Relaxed structures from a DFT study of S substituting for Si at the coincidence interface of C54 TiSi2(001) with N-terminated TiN(111)

They can include metastable forms and reference structures, such as a clean host or a free molecule. Learned potentials proposed many of the starting structures, and made any amorphous part.

A periodic cell (N76SSi79Ti97), relaxed in r2SCAN with the first 59 atoms held:
253
Lattice="11.873 4.1324 0 2.3153 12.3972 0 0.3063 0.0938 21.0042" pbc="T T T"
Ti 1.578 0.713 17.341
Ti 7.681 5.336 17.333
Ti 9.275 7.725 17.336
Ti 6.421 7.929 17.324
Ti 3.5 8.15 17.324
Ti 5.175 10.5 17.3
Ti 6.746 12.921 17.267
Ti 6.043 2.951 17.36
Ti 3.167 3.127 17.389
Ti 10.599 5.1 17.385
Ti 4.798 5.538 17.368
Ti 1.856 5.755 17.435
Ti 12.162 7.48 17.368
Ti 10.864 10.109 17.398
Ti 7.993 10.312 17.367
Ti 2.295 10.737 17.427
Ti 12.488 12.507 17.434
Ti 9.603 12.75 17.401
Ti 11.27 15.127 17.386
N 4.554 2.164 18.408
N 10.671 6.753 18.432
N 7.794 7.007 18.414
N 2.052 7.411 18.446
N 1.678 2.338 18.463
N 6.182 4.607 18.523
N 6.521 9.55 18.486
N 5.36 12.186 18.52
N 9.073 4.479 18.644
N 9.327 9.389 18.632
N 3.772 9.729 18.599
N 10.901 11.841 18.568
N 8.017 12.063 18.587
N 9.78 14.42 18.577
N 14.333 16.489 18.624
N 12.162 9.112 18.674
N 12.675 14.261 18.685
N 3.288 4.793 19.037
N 4.884 7.175 19.005
Ti 4.228 11.303 19.947
Si 6.691 12.444 19.869
Si 4.202 8.616 19.964
Ti 9.151 11.1 19.983
Si 9.044 5.598 20.117
Ti 6.818 7.095 20.14
Ti 11.35 15.359 20.13
Si 1.913 1.937 20.195
Ti 4.386 2.995 20.168
Si 6.701 4.378 20.225
Si 4.327 5.831 20.167
Ti 11.506 7.205 20.189
Si 9.211 8.439 20.199
Si 6.61 9.917 20.213
Si 9.079 14.273 20.209
Si 11.72 4.642 20.271
Ti 1.909 7.104 20.342
Si 11.635 9.757 20.302
Si 11.436 12.152 20.262
Si 13.279 13.705 20.264
Si 2.072 4.324 20.4
Ti 2.79 9.053 1.194
Ti 7.587 9.059 1.247
Si 7.557 11.818 1.223
Ti 5.24 13.248 1.185
Ti 9.98 4.942 1.287
Ti 5.227 4.982 1.306
Si 5.191 7.705 1.296
Si 9.973 10.431 1.339
Si 5.208 10.563 1.258
Si 2.759 11.764 1.261
Ti 9.94 13.193 1.268
Si 12.339 14.67 1.33
Si 5.276 2.24 1.405
Si 0.558 2.268 1.41
Si 7.545 3.541 1.365
Si 2.885 3.578 1.404
Si 2.927 6.314 1.36
Si 7.681 6.352 1.363
Si 9.942 7.643 1.384
Ti 12.395 9.078 1.464
Si 12.28 11.751 1.498
Ti 0.478 0.789 3.414
Si 2.809 7.688 3.431
Si 7.603 7.672 3.447
Ti 5.223 9.113 3.391
Si 2.875 10.47 3.396
Si 7.645 10.482 3.364
Si 5.149 11.848 3.358
Si 2.891 2.202 3.474
Si 5.169 3.556 3.507
Si 9.908 3.554 3.475
Ti 7.592 4.943 3.506
Ti 2.848 4.958 3.523
Si 10.015 6.335 3.484
Si 5.275 6.396 3.462
Ti 10.01 9.063 3.482
Si 9.959 11.785 3.481
Ti 7.553 13.198 3.483
Ti 12.316 13.242 3.475
Si 9.959 14.612 3.482
Si 12.327 7.651 3.561
Si 12.407 10.498 3.572
Si 6.462 8.425 5.509
Si 1.825 8.604 5.502
Si 4.031 9.817 5.533
Si 8.776 9.78 5.532
Ti 6.426 11.18 5.481
Si 4.062 12.521 5.454
Si 3.922 1.39 5.627
Si 8.819 4.25 5.631
Si 4.096 4.454 5.647
Si 11.156 5.495 5.567
Si 6.353 5.6 5.636
Ti 4.041 7.119 5.647
Si 11.218 8.486 5.631
Si 8.817 12.54 5.605
Si 11.11 13.869 5.644
Ti 13.522 15.278 5.595
Ti 1.663 2.84 5.7
Ti 6.391 2.881 5.677
Si 1.601 5.496 5.659
Ti 8.806 6.979 5.665
Ti 11.202 11.096 5.735
Si 4.3 2.864 7.503
Si 10.911 6.91 7.466
Si 1.646 7.295 7.457
Si 6.392 9.779 7.522
Si 8.467 8.514 7.615
Ti 4.002 11.262 7.624
Si 11.081 4.117 7.719
Ti 6.352 7.061 7.71
Ti 8.814 11.03 7.709
Si 3.715 5.968 7.835
Si 11.022 12.61 7.772
Si 8.769 13.745 7.798
Ti 11.058 15.246 7.817
Si 1.872 4.203 7.854
Si 6.509 4.413 7.882
Si 8.671 5.491 7.851
Si 4.325 8.654 7.851
Si 13.42 14.012 7.856
Si 6.447 12.135 7.953
Si 11.472 10.222 8.316
S 1.657 1.415 8.68
Si 9.648 9.286 9.51
Si 8.092 7.003 9.553
Si 3.247 9.782 9.567
Si 7.437 10.852 9.831
Ti 3.166 3.056 9.935
Ti 10.503 5.103 9.949
Ti 1.882 5.802 9.85
Ti 12.122 7.551 9.858
Si 5.763 8.215 9.859
Ti 12.552 12.55 9.911
Ti 6.069 2.914 9.977
Ti 4.968 5.545 9.999
Si 3.884 12.169 10.047
Ti 9.664 12.648 9.98
Si 11.318 15.146 10.27
N 6.555 9.563 10.774
N 3.341 4.84 11.02
N 4.564 2.211 11.093
N 10.721 6.734 11.098
N 5.001 7.245 11.125
N 1.997 7.43 11.098
N 12.338 9.139 11.132
N 8.099 11.911 11.103
N 9.818 14.398 11.133
N 14.316 16.564 11.087
N 1.691 2.509 11.19
N 9.122 4.286 11.197
N 6.218 4.568 11.159
N 7.851 6.974 11.245
N 9.412 9.369 11.225
N 11.017 11.822 11.169
N 5.147 12.188 11.235
N 12.536 14.198 11.2
N 3.601 9.804 11.273
Ti 3.078 1.495 12.304
Ti 12.147 5.855 12.347
Ti 9.26 6.028 12.338
Ti 3.364 6.517 12.27
Ti 10.847 8.403 12.302
Ti 12.334 10.817 12.301
Ti 6.579 11.305 12.349
Ti 8.195 13.656 12.314
Ti 7.527 3.68 12.4
Ti 4.664 3.913 12.39
Ti 1.877 4.15 12.361
Ti 6.341 6.215 12.391
Ti 7.934 8.646 12.361
Ti 4.981 8.866 12.405
Ti 2.093 9.044 12.351
Ti 9.548 11.032 12.369
Ti 3.714 11.457 12.499
Ti 11.088 13.428 12.474
Ti 12.826 15.797 12.464
N 1.571 0.766 13.648
N 6.052 2.926 13.613
N 3.177 3.155 13.626
N 10.604 5.102 13.615
N 7.714 5.312 13.629
N 4.785 5.553 13.61
N 1.911 5.783 13.617
N 12.198 7.517 13.608
N 9.307 7.707 13.595
N 6.412 7.924 13.593
N 3.51 8.136 13.607
N 10.902 10.089 13.629
N 8.01 10.312 13.579
N 5.14 10.522 13.622
N 12.495 12.476 13.642
N 9.604 12.708 13.631
N 6.737 12.935 13.599
N 2.249 10.71 13.679
N 11.267 15.108 13.671
Ti 4.559 2.223 14.844
Ti 7.773 6.976 14.841
Ti 4.919 7.188 14.839
Ti 8.142 11.96 14.828
Ti 5.244 12.19 14.842
Ti 1.674 2.439 14.875
Ti 11.923 4.157 14.925
Ti 9.074 4.374 14.88
Ti 6.179 4.587 14.912
Ti 3.309 4.827 14.898
Ti 10.669 6.76 14.87
Ti 2.029 7.398 14.912
Ti 12.285 9.165 14.881
Ti 9.4 9.384 14.852
Ti 6.517 9.583 14.854
Ti 3.632 9.817 14.878
Ti 11.016 11.767 14.931
Ti 12.651 14.155 14.913
Ti 9.764 14.383 14.885
N 3.059 1.491 16.079
N 7.573 3.646 16.123
N 4.667 3.878 16.125
N 1.798 4.102 16.134
N 12.068 5.824 16.116
N 9.185 6.045 16.118
N 6.273 6.249 16.112
N 3.402 6.469 16.147
N 10.787 8.455 16.108
N 7.893 8.649 16.08
N 5.023 8.841 16.077
N 9.499 11.054 16.144
N 6.643 11.249 16.053
N 3.768 11.46 16.131
N 8.257 13.667 16.08
N 2.132 9.073 16.156
N 12.395 10.827 16.166
N 11.127 13.447 16.157
N 12.768 15.817 16.158

A slab (N76SSi79Ti97), relaxed in r2SCAN with the first 59 atoms held:
253
Lattice="11.873 4.1324 0 2.3153 12.3972 0 0 0 33.91" pbc="T T F"
Ti 6.746 12.921 12.448
Ti 1.578 0.713 12.522
Ti 6.043 2.951 12.542
Ti 7.681 5.336 12.515
Ti 4.798 5.538 12.549
Ti 12.162 7.48 12.549
Ti 9.275 7.725 12.517
Ti 6.421 7.929 12.505
Ti 3.5 8.15 12.505
Ti 7.993 10.312 12.549
Ti 5.175 10.5 12.481
Ti 3.167 3.127 12.57
Ti 10.599 5.1 12.567
Ti 1.856 5.755 12.616
Ti 10.864 10.109 12.579
Ti 2.295 10.737 12.608
Ti 12.488 12.507 12.615
Ti 9.603 12.75 12.583
Ti 11.27 15.127 12.567
N 4.554 2.164 13.589
N 1.678 2.338 13.645
N 10.671 6.753 13.614
N 7.794 7.007 13.595
N 2.052 7.411 13.627
N 6.182 4.607 13.705
N 6.521 9.55 13.667
N 10.901 11.841 13.749
N 5.36 12.186 13.702
N 9.073 4.479 13.825
N 9.327 9.389 13.814
N 3.772 9.729 13.78
N 8.017 12.063 13.768
N 2.46 12.357 13.805
N 9.78 14.42 13.758
N 12.162 9.112 13.855
N 12.675 14.261 13.866
N 3.288 4.793 14.218
N 4.884 7.175 14.187
Si 6.691 12.444 15.05
Si 4.202 8.616 15.145
Ti 4.228 11.303 15.128
Ti 9.151 11.1 15.164
Ti 4.386 2.995 15.349
Si 9.044 5.598 15.298
Si 4.327 5.831 15.348
Ti 6.818 7.095 15.321
Ti 11.35 15.359 15.311
Si 1.913 1.937 15.376
Si 6.701 4.378 15.406
Ti 11.506 7.205 15.37
Si 9.211 8.439 15.38
Si 6.61 9.917 15.395
Si 11.436 12.152 15.444
Si 13.279 13.705 15.445
Si 9.079 14.273 15.39
Si 11.72 4.642 15.452
Ti 1.909 7.104 15.523
Si 11.635 9.757 15.483
Si 2.072 4.324 15.581
N 0.057 0.026 6.519
N 4.558 2.206 6.512
N 1.672 2.425 6.52
N 9.057 4.37 6.523
N 6.173 4.59 6.523
N 3.288 4.813 6.53
N 10.67 6.77 6.522
N 7.788 6.981 6.512
N 4.901 7.196 6.518
N 2.019 7.417 6.542
N 12.283 9.168 6.538
N 9.408 9.379 6.518
N 6.522 9.592 6.504
N 3.632 9.807 6.517
N 11.026 11.769 6.539
N 8.145 11.99 6.509
N 5.254 12.208 6.5
N 12.634 14.158 6.536
N 9.763 14.379 6.526
Ti 3.053 1.476 7.331
Ti 12.047 5.822 7.35
Ti 9.166 6.039 7.343
Ti 6.284 6.261 7.342
Ti 7.902 8.651 7.332
Ti 5.017 8.867 7.333
Ti 9.516 11.044 7.348
Ti 6.636 11.263 7.318
Ti 3.754 11.476 7.332
Ti 8.251 13.658 7.337
Ti 7.55 3.651 7.351
Ti 4.666 3.869 7.351
Ti 1.787 4.086 7.361
Ti 3.4 6.478 7.363
Ti 10.783 8.431 7.354
Ti 2.137 9.083 7.37
Ti 12.395 10.826 7.383
Ti 11.133 13.433 7.368
Ti 12.748 15.825 7.356
N 1.56 0.751 8.874
N 6.064 2.924 8.876
N 3.172 3.152 8.881
N 10.56 5.099 8.886
N 7.686 5.311 8.88
N 4.786 5.532 8.894
N 1.904 5.752 8.906
N 12.167 7.501 8.886
N 9.288 7.712 8.881
N 6.401 7.917 8.867
N 3.519 8.138 8.886
N 10.9 10.106 8.91
N 8.028 10.321 8.868
N 5.136 10.54 8.858
N 2.256 10.748 8.89
N 12.513 12.495 8.912
N 9.646 12.714 8.892
N 6.759 12.938 8.865
N 11.266 15.103 8.9
Ti 4.56 2.233 10.02
Ti 1.671 2.424 10.042
Ti 9.067 4.371 10.035
Ti 10.677 6.762 10.038
Ti 7.778 6.968 10.024
Ti 4.897 7.191 10.023
Ti 9.405 9.376 10.03
Ti 6.517 9.588 10.017
Ti 3.638 9.8 10.036
Ti 8.146 11.988 10.008
Ti 5.249 12.2 9.986
Ti 9.764 14.391 10.037
Ti 6.175 4.595 10.07
Ti 3.294 4.816 10.069
Ti 2.022 7.402 10.095
Ti 12.289 9.165 10.065
Ti 11.026 11.773 10.091
Ti 2.378 12.409 10.06
Ti 12.65 14.152 10.068
N 6.644 11.252 11.228
N 3.058 1.486 11.259
N 7.57 3.651 11.299
N 4.665 3.881 11.309
N 1.794 4.089 11.321
N 12.067 5.813 11.29
N 9.186 6.041 11.294
N 6.273 6.252 11.291
N 3.397 6.466 11.327
N 10.784 8.451 11.299
N 7.893 8.651 11.267
N 5.026 8.847 11.256
N 2.135 9.081 11.328
N 9.498 11.059 11.322
N 3.772 11.46 11.295
N 11.129 13.45 11.332
N 8.259 13.67 11.264
N 12.772 15.82 11.328
N 12.389 10.828 11.353
Ti 3.095 9.145 17.378
Ti 7.9 9.155 17.429
Si 3.06 11.847 17.444
Si 7.864 11.903 17.404
Ti 5.543 13.338 17.387
Ti 10.287 5.031 17.46
Ti 5.53 5.074 17.508
Si 3.231 6.42 17.536
Si 5.504 7.81 17.494
Si 10.29 10.524 17.529
Si 5.513 10.649 17.453
Ti 10.242 13.288 17.464
Si 12.644 14.762 17.521
Si 5.583 2.338 17.593
Si 0.865 2.361 17.596
Si 7.851 3.636 17.567
Si 3.193 3.658 17.576
Si 7.986 6.447 17.554
Si 10.257 7.745 17.564
Ti 12.711 9.173 17.663
Si 12.58 11.841 17.698
Si 7.946 10.572 19.548
Ti 0.795 0.862 19.596
Si 10.349 6.421 19.632
Si 3.149 7.783 19.614
Si 7.882 7.784 19.622
Ti 5.533 9.207 19.613
Si 3.185 10.549 19.589
Si 5.457 11.932 19.555
Ti 7.866 13.277 19.646
Si 3.191 2.312 19.69
Si 5.47 3.636 19.72
Si 10.197 3.657 19.658
Ti 3.184 5.052 19.652
Ti 7.894 5.054 19.713
Si 5.54 6.504 19.668
Ti 10.312 9.161 19.673
Si 10.257 11.883 19.671
Ti 12.614 13.34 19.675
Si 10.256 14.709 19.703
Si 0.809 3.582 19.755
Si 12.728 10.584 19.79
Si 11.442 5.515 21.695
Si 2.112 8.621 21.66
Ti 6.737 11.228 21.65
Si 4.318 12.625 21.695
Si 6.51 13.807 21.728
Si 9.109 4.376 21.844
Si 4.401 4.571 21.842
Si 1.995 5.462 21.826
Si 6.631 5.816 21.833
Ti 9.111 7.076 21.753
Si 6.774 8.537 21.765
Si 11.546 8.579 21.777
Si 4.328 9.902 21.78
Si 9.077 9.897 21.75
Si 9.078 12.591 21.829
Ti 13.813 15.339 21.755
Ti 6.695 3.006 21.926
Ti 4.295 7.161 21.915
Ti 11.49 11.226 21.94
Si 11.409 13.987 21.857
Ti 1.94 2.918 22.048
Si 4.377 2.845 23.502
Si 1.793 7.134 23.482
Si 11.236 6.895 23.569
Si 9.203 8.557 23.725
Si 6.79 9.961 23.806
Ti 4.58 11.495 23.843
Si 11.533 4.177 23.942
Si 6.842 4.735 23.919
Si 1.99 9.908 23.886
Si 9.229 13.748 23.902
Si 9.059 5.765 24.021
Ti 6.838 7.301 24.009
Si 4.685 8.864 23.965
Ti 11.381 15.406 24.026
Ti 3.089 4.933 24.15
Si 11.541 9.741 24.087
Ti 9.261 11.151 24.055
Si 11.566 12.76 24.081
Si 0.942 3.771 25.013
Ti 5.979 3.096 25.492
Ti 3.204 7.475 25.484
Si 7.586 13.017 25.538
Si 5.21 5.652 25.571
Si 7.924 9.152 25.714
Si 3.572 9.946 25.755
Ti 10.318 8.076 25.888
Si 3.211 12.266 25.986
Ti 10.363 4.884 26.101
Ti 7.758 5.64 26.18
Ti 10.234 13.15 26.183
Ti 12.892 14.356 26.187
Si 10.716 10.506 26.442
Si 12.592 11.892 26.406
Si 8.389 3.217 26.618
Si 8.444 11.211 26.777
S 9.567 6.568 27.575

A slab (N76SSi79Ti97), relaxed in r2SCAN with the first 59 atoms held:
253
Lattice="11.873 4.1324 0 2.3153 12.3972 0 0 0 33.91" pbc="T T F"
Ti 6.746 12.921 12.448
Ti 1.578 0.713 12.522
Ti 6.043 2.951 12.542
Ti 7.681 5.336 12.515
Ti 4.798 5.538 12.549
Ti 12.162 7.48 12.549
Ti 9.275 7.725 12.517
Ti 6.421 7.929 12.505
Ti 3.5 8.15 12.505
Ti 7.993 10.312 12.549
Ti 5.175 10.5 12.481
Ti 3.167 3.127 12.57
Ti 10.599 5.1 12.567
Ti 1.856 5.755 12.616
Ti 10.864 10.109 12.579
Ti 2.295 10.737 12.608
Ti 12.488 12.507 12.615
Ti 9.603 12.75 12.583
Ti 11.27 15.127 12.567
N 4.554 2.164 13.589
N 1.678 2.338 13.645
N 10.671 6.753 13.614
N 7.794 7.007 13.595
N 2.052 7.411 13.627
N 6.182 4.607 13.705
N 6.521 9.55 13.667
N 10.901 11.841 13.749
N 5.36 12.186 13.702
N 9.073 4.479 13.825
N 9.327 9.389 13.814
N 3.772 9.729 13.78
N 8.017 12.063 13.768
N 2.46 12.357 13.805
N 9.78 14.42 13.758
N 12.162 9.112 13.855
N 12.675 14.261 13.866
N 3.288 4.793 14.218
N 4.884 7.175 14.187
Si 6.691 12.444 15.05
Si 4.202 8.616 15.145
Ti 4.228 11.303 15.128
Ti 9.151 11.1 15.164
Ti 4.386 2.995 15.349
Si 9.044 5.598 15.298
Si 4.327 5.831 15.348
Ti 6.818 7.095 15.321
Ti 11.35 15.359 15.311
Si 1.913 1.937 15.376
Si 6.701 4.378 15.406
Ti 11.506 7.205 15.37
Si 9.211 8.439 15.38
Si 6.61 9.917 15.395
Si 11.436 12.152 15.444
Si 13.279 13.705 15.445
Si 9.079 14.273 15.39
Si 11.72 4.642 15.452
Ti 1.909 7.104 15.523
Si 11.635 9.757 15.483
Si 2.072 4.324 15.581
N 0.057 0.026 6.519
N 4.558 2.206 6.512
N 1.672 2.425 6.52
N 9.057 4.37 6.523
N 6.173 4.591 6.523
N 3.288 4.813 6.53
N 10.67 6.77 6.522
N 7.788 6.981 6.512
N 4.9 7.196 6.518
N 2.019 7.417 6.543
N 12.283 9.168 6.538
N 9.408 9.379 6.518
N 6.522 9.592 6.504
N 3.632 9.807 6.517
N 11.026 11.769 6.539
N 8.145 11.99 6.509
N 5.254 12.208 6.5
N 12.634 14.158 6.536
N 9.763 14.379 6.526
Ti 3.053 1.476 7.331
Ti 12.047 5.822 7.35
Ti 9.166 6.039 7.343
Ti 6.284 6.261 7.342
Ti 7.902 8.651 7.332
Ti 5.017 8.867 7.333
Ti 9.516 11.044 7.348
Ti 6.636 11.263 7.318
Ti 3.754 11.476 7.332
Ti 8.251 13.658 7.337
Ti 7.55 3.651 7.351
Ti 4.666 3.869 7.351
Ti 1.787 4.086 7.361
Ti 3.4 6.478 7.363
Ti 10.783 8.431 7.354
Ti 2.137 9.083 7.37
Ti 12.395 10.827 7.383
Ti 11.133 13.433 7.368
Ti 12.748 15.825 7.355
N 1.559 0.751 8.874
N 6.064 2.924 8.876
N 3.172 3.152 8.881
N 10.56 5.099 8.886
N 7.686 5.311 8.88
N 4.786 5.532 8.894
N 1.904 5.752 8.906
N 12.167 7.501 8.886
N 9.288 7.712 8.881
N 6.401 7.917 8.867
N 3.519 8.138 8.886
N 10.9 10.107 8.91
N 8.028 10.32 8.868
N 5.136 10.54 8.858
N 2.256 10.748 8.89
N 12.513 12.495 8.912
N 9.646 12.714 8.892
N 6.759 12.938 8.865
N 11.266 15.103 8.9
Ti 4.561 2.233 10.02
Ti 1.671 2.425 10.043
Ti 9.067 4.372 10.035
Ti 10.676 6.762 10.038
Ti 7.779 6.968 10.024
Ti 4.897 7.191 10.023
Ti 9.405 9.376 10.031
Ti 6.518 9.588 10.016
Ti 3.638 9.8 10.036
Ti 8.146 11.988 10.008
Ti 5.249 12.2 9.986
Ti 9.764 14.391 10.037
Ti 6.175 4.596 10.07
Ti 3.294 4.816 10.069
Ti 2.022 7.402 10.095
Ti 12.289 9.164 10.065
Ti 11.026 11.773 10.091
Ti 2.378 12.409 10.06
Ti 12.65 14.152 10.068
N 6.644 11.252 11.228
N 3.058 1.486 11.259
N 7.57 3.651 11.299
N 4.665 3.881 11.309
N 1.794 4.09 11.321
N 12.067 5.813 11.291
N 9.186 6.041 11.294
N 6.273 6.252 11.292
N 3.397 6.466 11.327
N 10.784 8.451 11.299
N 7.893 8.651 11.267
N 5.026 8.847 11.256
N 2.135 9.08 11.327
N 9.499 11.059 11.323
N 3.772 11.46 11.295
N 11.129 13.45 11.332
N 8.259 13.67 11.264
N 12.772 15.82 11.328
N 12.388 10.829 11.353
Ti 3.092 9.135 17.372
Ti 7.897 9.15 17.425
Si 5.51 10.642 17.445
Si 3.06 11.85 17.436
Si 7.868 11.899 17.399
Ti 5.546 13.34 17.378
Ti 10.283 5.036 17.456
Ti 5.526 5.072 17.514
Si 3.231 6.407 17.537
Si 5.499 7.807 17.494
Si 10.291 10.515 17.536
Ti 10.241 13.287 17.462
Si 12.641 14.765 17.519
Si 5.584 2.341 17.596
Si 0.862 2.364 17.599
Si 7.849 3.637 17.563
Si 3.189 3.652 17.583
Si 7.989 6.453 17.557
Si 10.256 7.752 17.572
Ti 12.711 9.175 17.669
Si 12.575 11.838 17.701
Si 7.977 10.559 19.534
Si 5.463 11.932 19.535
Ti 0.785 0.856 19.595
Si 10.177 3.673 19.638
Si 10.328 6.424 19.643
Si 3.179 7.77 19.616
Si 7.878 7.787 19.632
Ti 5.537 9.22 19.61
Si 3.19 10.55 19.556
Ti 7.867 13.273 19.645
Si 3.2 2.28 19.704
Si 0.821 3.578 19.747
Si 5.45 3.632 19.73
Ti 3.181 5.043 19.671
Ti 7.879 5.059 19.713
Si 5.538 6.508 19.68
Ti 10.343 9.15 19.697
Si 10.278 11.883 19.669
Ti 12.621 13.349 19.673
Si 10.23 14.71 19.696
Si 12.758 10.588 19.802
Si 2.165 8.667 21.62
Ti 6.772 11.233 21.62
Si 11.388 5.49 21.695
Si 4.281 12.52 21.652
Ti 13.768 15.333 21.704
Si 6.636 5.842 21.822
Ti 9.113 7.107 21.786
Si 11.555 8.459 21.82
Si 6.795 8.599 21.766
Si 9.065 9.843 21.757
Si 4.338 9.994 21.771
Si 9.106 12.574 21.804
Si 6.547 13.743 21.763
Si 11.379 14.002 21.841
Ti 6.666 3.004 21.914
Si 9.081 4.4 21.853
Si 4.334 4.557 21.917
Si 1.984 5.418 21.852
Ti 11.504 11.217 21.941
Ti 1.933 2.814 22.013
Ti 4.34 7.248 21.951
Si 1.907 7.197 23.419
Si 4.26 2.732 23.593
Si 11.363 6.737 23.681
Si 6.722 4.739 23.895
Si 8.969 8.548 23.852
Si 2.003 9.835 23.856
S 11.492 9.767 23.919
Si 7.057 10.043 23.862
Ti 5.266 12.206 23.927
Si 9.221 13.761 23.877
Si 11.525 4.051 23.962
Si 8.932 5.766 23.968
Ti 6.674 7.353 24.005
Si 4.843 9.225 24.012
Ti 9.454 11.154 23.975
Ti 11.328 15.425 24.017
Si 11.631 12.864 24.097
Ti 2.992 4.883 24.223
Si 1.909 2.559 24.639
Ti 3.238 7.843 25.397
Ti 5.924 3.105 25.499
Si 5.061 5.691 25.522
Si 7.519 12.873 25.462
Si 3.628 10.408 25.648
Ti 10.724 8.429 25.695
Si 1.078 0.41 25.815
Ti 10.378 5.099 25.976
Ti 7.591 5.634 26.143
Si 8.097 8.288 26.094
Ti 10.185 13.194 26.142
Ti 12.925 14.517 26.113
Si 8.435 10.774 26.361
Si 12.646 12.066 26.374
Si 8.404 3.29 26.615
Si 10.75 10.707 26.685
Si 9.476 6.964 27.374
